YAgZn3 (Cmcm, No. 63) by r²SCAN => elastic stiffness constant C11 118 GPa, elastic stiffness constant C12 74.9 GPa, elastic stiffness constant C13 69.6 GPa, elastic stiffness constant C22 118 GPa, elastic stiffness constant C23 67.4 GPa, elastic stiffness constant C33 117 GPa
C10H14INO3 (P-1, No. 2) by r2SCAN+rVV10 => elastic stiffness constant C24 1.7 GPa, elastic stiffness constant C25 -0.9 GPa, elastic stiffness constant C26 -1.2 GPa, elastic stiffness constant C34 -1.3 GPa, elastic stiffness constant C35 1.8 GPa, elastic stiffness constant C36 1.2 GPa
LaAuGa3 (I4mm, No. 107) by r²SCAN => elastic stiffness constant C11 131 GPa, elastic stiffness constant C12 56.0 GPa, elastic stiffness constant C13 74.3 GPa, elastic stiffness constant C33 135 GPa, elastic stiffness constant C44 48.6 GPa, elastic stiffness constant C66 44.9 GPa
Hf3Zr2Fe2 (C2/m) by r²SCAN => elastic stiffness constant C11 177 GPa, elastic stiffness constant C12 71.4 GPa, elastic stiffness constant C13 86.8 GPa, elastic stiffness constant C22 178 GPa, elastic stiffness constant C23 70.0 GPa, elastic stiffness constant C33 188 GPa
Pt2Mo-type VNi2 by r²SCAN => elastic stiffness constant C44 157 GPa, elastic stiffness constant C55 51.7 GPa, elastic stiffness constant C66 144 GPa
Ta3FeN (Cmcm) by r²SCAN => elastic stiffness constant C44 115 GPa, elastic stiffness constant C55 148 GPa, elastic stiffness constant C66 163 GPa
Sr2Ca6RhAg (Fm-3m) by r²SCAN => elastic stiffness constant C11 43.3 GPa, elastic stiffness constant C12 13.1 GPa, elastic stiffness constant C44 10.1 GPa
ScGeTe3 (P21/m, No. 11) by r2SCAN+rVV10 => elastic stiffness constant C44 18.9 GPa, elastic stiffness constant C55 11.0 GPa, elastic stiffness constant C66 1.0 GPa, elastic stiffness constant C15 -1.8 GPa, elastic stiffness constant C25 -5.2 GPa, elastic stiffness constant C35 4.0 GPa
BaMg3Al2 (C2/m) by r²SCAN => elastic stiffness constant C46 -0.3 GPa
VWAl (P3m1, No. 156) by r²SCAN => elastic stiffness constant C11 369 GPa, elastic stiffness constant C12 152 GPa, elastic stiffness constant C13 103 GPa, elastic stiffness constant C33 412 GPa, elastic stiffness constant C44 86.6 GPa, elastic stiffness constant C14 -41.6 GPa
Hf3O3N2 (Cmc21, No. 36) by r²SCAN => elastic stiffness constant C44 96.4 GPa, elastic stiffness constant C55 95.8 GPa, elastic stiffness constant C66 39.5 GPa
ZrGe2F8 (C2/m, No. 12) by r2SCAN+rVV10 (remark: elastically unstable) => elastic stiffness constant C44 1.2 GPa, elastic stiffness constant C55 12.6 GPa, elastic stiffness constant C66 2.5 GPa, elastic stiffness constant C15 0.7 GPa, elastic stiffness constant C25 5.2 GPa, elastic stiffness constant C35 0.8 GPa